| formula | case | functional | ⁶⁹Ga nuclear quadrupole coupling eQV_zz/h [MHz] | asymmetry parameter η | Voronoi atomic spin population ρ [electrons] | PAW-sphere s spin population of the atom [electrons] | spin-up minus spin-down p occupation in the atom's PAW sphere [electrons] | d-projected spin magnetization within the atom's PAW sphere [electrons] |
|---|---|---|---|---|---|---|---|---|
| GaN | Mo$_\text{i}$, charge +2, spin 1, about Cs symmetry, nucleus: Ga with 4 N at 1.94 to 1.96 Å, 3.68 Å from the atom with the most spin, mean of 2 alike | HSE06 | 6.65 | 0.76 | 0.007 | 0.003 | 0.005 | 0.001 |